Calculated properties

Crystal, Case, Functional, Remark, Result
bare TiN(100) surface, "reaction [C4H10N]* + MoCl5 → Cl* + [C4H10N]MoCl4* at a full inhibitor layer of butylamine (bound by BuNH2 → C4H10N* + ½ H2; 5.6 per nm²), less one molecule per cell,, 1.78 nm² periodic slab, gas held at 10 Pa", transition-state theory on optB88-vdW//r2SCAN+rVV10, "not checked against measurements; from a constrained structure, not a true saddle; in the adsorbed product the ligand only bridges to the surface; no saddle was found; the product can fall back, so it assumes a further step that takes 1 s; the separated products may be too high; with estimated vibrations", "log10 of the net rate per site in s⁻¹ at 250 °C, ignoring competing reactions -2.8; log10 of the net rate per site in s⁻¹ at 400 °C, ignoring competing reactions -2.2; log10 of the net rate per site in s⁻¹ at 550 °C, ignoring competing reactions -1.8"
bare Ru(0001), "reaction NiCp2 → Ni(C5H5)* + C5H5* (NiCp2 = bis(cyclopentadienyl)nickel) at a full inhibitor layer of aniline (bound by aniline → C6H6N* + ½ H2; 1.9 per nm²), less one molecule per cell,, 1.57 nm² cell, gas at 10 Pa", transition-state theory on optB88-vdW//r2SCAN+rVV10, "not checked against measurements; a higher saddle may lie on the way; from a constrained structure, not a true saddle; with estimated vibrations", "log10 of the net rate per site in s⁻¹ at 150 °C, ignoring competing reactions 4.3; log10 of the net rate per site in s⁻¹ at 250 °C, ignoring competing reactions 4.2; log10 of the net rate per site in s⁻¹ at 350 °C, ignoring competing reactions 4.2"
bare W(110), "reaction Mo(NtBu)2(NMe2)2 → Mo(NtBu)(NMe2)2* + NtBu* (Mo(NtBu)2(NMe2)2 = bis(tert-butylimido)bis(dimethylamido)molybdenum) at a full inhibitor layer of aniline (bound by aniline → C6H6N* + ½ H2; 2.7 per nm²), less one molecule per cell,, 1.48 nm² cell, gas at 10 Pa", transition-state theory on rev-vdW-DF2//r2SCAN+rVV10, "not checked against measurements; from a constrained structure, not a true saddle; with estimated vibrations", "log10 of the net rate per site in s⁻¹ at 150 °C, ignoring competing reactions -23.7; log10 of the net rate per site in s⁻¹ at 250 °C, ignoring competing reactions -20.5; log10 of the net rate per site in s⁻¹ at 350 °C, ignoring competing reactions -18.2"
amorphous HfO2 with 6.7 OH/nm², "reaction Hf(NMe2)4 → HfC8H24N4(H)* (in which the surface's O-H bond parts, with what it took from the surface in brackets; Hf(NMe2)4 = tetrakis(dimethylamido)hafnium) at a full inhibitor layer of p-toluidine (bound by toluidine + OH* → C7H8N* + H2O; 4.2 per nm²), 1.19 nm² periodic slab, gas held at 10 Pa", transition-state theory on rev-vdW-DF2//r2SCAN+rVV10, "not checked against measurements; a higher saddle may lie on the way; a product has no bond to the surface, and might desorb; one patch of a glass that a learned potential made; other bonds change too; with estimated vibrations", log10 of the backward rate constant (s⁻¹) at 250 °C -2.3
"model SiOCH: methylated a-SiO2, 2.8 Si-CH3 nm⁻², 1.4 OH nm⁻²", "tricarbonyl(trimethylenemethane)ruthenium adsorbed on a full inhibitor layer of 1,3-diisopropylimidazol-2-ylidene (bound by IiPr + H* → C9H17N2*; 0.7 per nm²), 1.45 nm² surface unit cell", rev-vdW-DF2//r2SCAN+rVV10, not checked against measurements; one patch of a glass that a learned potential made; the slab may have a lower form, "adsorption energy for molecular (undissociated) adsorption, negative if favorable -0.51 eV"
amorphous Si3N4 with 4.3 NH2 and 4.3 NH per nm², "reaction N-H* + Mn(iPr-amd)2 → N-Mn(iPr-amd)* + HiPr-amd (Mn(iPr-amd)2 = bis(N,N'-diisopropylacetamidinato)manganese), 2.33 nm² cell, gas at 10 Pa", transition-state theory on HSE06-D3(BJ)//r2SCAN+rVV10, r2SCAN+rVV10 missed its lab check on sticking probabilities; a higher saddle may lie on the way; its edge-sharing tetrahedra may be unusually reactive; one patch of a glass that a learned potential made; the adsorbed molecule has a nearly broken bond; the slab has a lower form, "log10 of the net rate per site in s⁻¹ at 150 °C, ignoring competing reactions 3.8; log10 of the net rate per site in s⁻¹ at 250 °C, ignoring competing reactions 3.6; log10 of the net rate per site in s⁻¹ at 350 °C, ignoring competing reactions 3.5; log10 of the net rate per site in s⁻¹ at 450 °C, ignoring competing reactions 3.3"
(2×1)-O/Mo(110) with 1/2 ML of O at 3-fold sites, "reaction Ru(EtCp)2 → C14H17Ru* + H* (by C-H scission, on the surface's metal atoms; Ru(EtCp)2 = bis(ethylcyclopentadienyl)ruthenium) at a full inhibitor layer of (dimethylamino)trimethylsilane (bound by SiMe3(NMe2) → SiC3H9* + C2H6N*; 1.1 per nm²), less one molecule per cell,, 1.82 nm² surface unit cell", r2SCAN+rVV10, -, d(C–H) of the reacting pair at the TS 1.50 Å; d(H–Mo) of the reacting pair at the TS 1.83 Å; d(C–Mo) of the reacting pair at the TS 2.27 Å
Cu(111) (clean surface), "reaction [C4H7O2]* + Hf(NMe2)4 → NMe2* + [C4H7O2]Hf(NMe2)3* (Hf(NMe2)4 = tetrakis(dimethylamido)hafnium) at a full inhibitor layer of butanoic acid (bound by nPrCOOH → C4H7O2* + ½ H2; 6.1 per nm²), 1.48 nm² surface unit cell", optB88-vdW//r2SCAN+rVV10, "not checked against measurements; a surface atom is drawn up, over an unknown barrier; from a constrained structure, not a true saddle", TS energy relative to separated reactants 2.73 eV; energy barrier with respect to the adsorbed state 3.51 eV
"OH-terminated wz-CoO(0001), 5.7 bridge-bonded OH per nm², a model for cobalt's native oxide", "reaction Ru(tmm)(CO)3 → C7H5O3Ru* + H* (by C-H scission; Ru(tmm)(CO)3 = tricarbonyl(trimethylenemethane)ruthenium) at a full inhibitor layer of ethanol (bound by EtOH + OH* → C2H5O* + H2O; 5.7 per nm²), 1.40 nm² surface unit cell", optB88-vdW//r2SCAN+rVV10, "not checked against measurements; an unconfirmed saddle; the inhibitors move aside, over an unknown barrier; this method nearly closes the oxide's gap", "TS energy relative to separated reactants 2.34 eV; energy barrier with respect to the adsorbed state 2.84 eV; ETS(inhibited) − ETS(uninhibited), each at its best site 2.14 eV"